We ran LDA on GaInS2Se in a single α-In2Se3-type layer with bottom-up stacking S, Ga, Se, In, S (polar start, lower cation fourfold and upper cation sixfold coordinated, relaxed) (remark: not checked against measurements) and found that its VBM relative to the vacuum level above is -6.553 eV and its E_CBM w.r.t. the vacuum above the top surface is -6.159 eV.
When a bilayer of GaSe-type Ga2SSe (Se-Ga-Ga-S from the bottom) on GaSe in AbbA CbbC stacking (stacking order: bottom → top, anions: uppercase, in-plane lattices: strained to match) is calculated with optB86b-vdW (remark: not checked against measurements), the VBM relative to the vacuum level above is -5.945 eV and the E_CBM w.r.t. the vacuum above the top surface is -4.395 eV.
We ran rev-vdW-DF2 on a bilayer of WSiGeN4 (N-Si-N-W-N-Ge-N from the bottom) on MoSi2N4 in AbBcBbA CaAbAaC stacking (stacking order: bottom → top, anions: uppercase, in-plane lattices: strained to match) (remark: not checked against measurements) and found that its VBM relative to the vacuum level above is -5.845 eV and its E_CBM w.r.t. the vacuum above the top surface is -4.645 eV.
We ran r²SCAN+rVV10 on α-In2Se3-type monolayer Al2SeTe2 (Se-Al-Te-Al-Te, bottom to top) (polar start, lower cation fourfold and upper cation sixfold coordinated, relaxed) (remark: not checked against measurements; another form is lower than the polar one) and found that its valence band edge position E_V relative to E_vac above the slab (at 0.22 of the path from Γ to M) is -5.545 eV and its conduction band minimum at Γ relative to the top vacuum level is -5.002 eV.
We ran optB86b-vdW on a PtSSe/SnS2 van der Waals bilayer in AbC BcA stacking, upper PtSSe layer with Se facing SnS2, S facing vacuum and Pt in between (stacking order: bottom → top, anions: uppercase, in-plane lattices: strained to match) (remark: not checked against measurements) and found that its VBM relative to the vacuum level above is -6.501 eV and its E_CBM w.r.t. the vacuum above the top surface is -6.030 eV.
We ran HSE06 on r²SCAN+rVV10 geometries on a 5-layer stack of InSe in AbbA BccB CaaC AbbA CaaC stacking (sites lettered from the bottom, anions in capitals) (remark: not checked against measurements) and found that its valence band edge position E_V relative to E_vac above the slab (at 0.09 of the path from Γ to M) is -5.878 eV, its share of the VBM partial charge density in layer 1 from the bottom is 10 %, its share of the VBM partial charge density in layer 2 from the bottom is 25 %, its share of the VBM partial charge density in layer 3 from the bottom is 32 %, its share of the VBM partial charge density in layer 4 from the bottom is 24 % and its share of the VBM partial charge density in layer 5 from the bottom is 9 %.
We ran HSE06 on r²SCAN+rVV10 geometries on a vertical stack of monolayer WS2 (top) and polar monolayer α-In2Se3 (bottom) (√7×√7 on 2×2 cells, rotated by 19°, the polar layer strained to fit, the polar layer's dipole away from WS2, which lies on its sixfold side) (remark: not checked against measurements) and found that its valence band maximum relative to the vacuum above, at K in the supercell's folded zone is -6.123 eV, its share of the VBM partial charge density in layer 1 from the bottom is 0.00 %, its share of the VBM partial charge density in layer 2 from the bottom is 100 %, its conduction-band minimum (CBM) at Γ in the folded zone, measured from the upper vacuum level is -5.585 eV, its CBM weight on layer 1 from the bottom is 88 % and its CBM weight on layer 2 from the bottom is 12 %.
When an AbC BcA-stacked parallel bilayer of CdI2-structured ZnBr2 on SnSe2 (stacking order: bottom → top, anions: uppercase, in-plane lattices: strained to match) is calculated with rev-vdW-DF2 with spin-orbit coupling (remark: not checked against measurements), the valence band edge E_v at the zone centre relative to the vacuum above the top surface is -5.886 eV, the share of the VBM partial charge density in layer 1 from the bottom is 100 %, the share of the VBM partial charge density in layer 2 from the bottom is 0.00 %, the CB edge position (M point) vs. top vacuum level is -5.327 eV, the CBM weight on layer 1 from the bottom is 98 % and the CBM weight on layer 2 from the bottom is 2 %.
We ran r²SCAN+rVV10 on antiparallel bilayer GeI2 with AbC AcB stacking (bottom-up stacking notation, uppercase anions) (remark: not checked against measurements) and found that its valence band maximum with respect to the top-side vacuum level, at 0.24 of the Γ→K distance is -5.966 eV, its share of the VBM partial charge density in layer 1 from the bottom is 51 %, its share of the VBM partial charge density in layer 2 from the bottom is 49 %, its conduction band minimum at Γ relative to the top vacuum level is -3.642 eV, its CBM weight on layer 1 from the bottom is 49 % and its CBM weight on layer 2 from the bottom is 51 %.
We ran LDA on a 6-layer stack of BN in Ab Bc Ca Bc Ab Bc stacking (bottom-up stacking notation, uppercase anions) (remark: not checked against measurements) and found that its VBM relative to the vacuum level above is -5.986 eV and its E_CBM w.r.t. the vacuum above the top surface is -2.006 eV.
When a PtSSe (Se-Pt-S from the bottom) on HfS2 bilayer in AbC AbC stacking (stacking order: bottom → top, anions: uppercase, in-plane lattices: strained to match) is calculated with optB86b-vdW (remark: not checked against measurements), the VBM relative to the vacuum level above is -6.517 eV and the E_CBM w.r.t. the vacuum above the top surface is -6.025 eV.
We ran r²SCAN+rVV10 on a ZrSSe (S-Zr-Se from the bottom) on SnSe2 bilayer in AbC AbC stacking (stacking order: bottom → top, anions: uppercase, in-plane lattices: strained to match) (remark: not checked against measurements) and found that its valence band edge position E_V relative to E_vac above the slab (at 0.24 of the path from Γ to M) is -6.301 eV, its share of the VBM partial charge density in layer 1 from the bottom is 99 %, its share of the VBM partial charge density in layer 2 from the bottom is 1 %, its CB edge position (M point) vs. top vacuum level is -5.328 eV, its CBM weight on layer 1 from the bottom is 54 % and its CBM weight on layer 2 from the bottom is 46 %.